## rhombohedral IGZO (space group R3m), indium-site boron, charge state +3, 1 unpaired e⁻, B relaxed off-site, ordered model, free-carrier scattering excluded, Nd = 1×10²⁰ cm⁻³
r2SCAN + T-matrix and Boltzmann transport results
remark: this method missed its lab check on dopants that give free carriers; leaves out scattering by the defect's spin or reorientation; the real, disordered material conducts heat much less well
mean phonon-defect scattering rate from the mass change alone (0.5 THz): 0.013 ns⁻¹
mean phonon-defect scattering rate from the mass change alone (1 THz): 0.19 ns⁻¹
mean phonon-defect scattering rate from the mass change alone (1.5 THz): 0.89 ns⁻¹
mean phonon-defect scattering rate from the mass change alone (2 THz): 1.7 ns⁻¹
mean phonon-defect scattering rate from the mass change alone (3 THz): 13 ns⁻¹
mean phonon-defect scattering rate from the mass change alone (4 THz): 30 ns⁻¹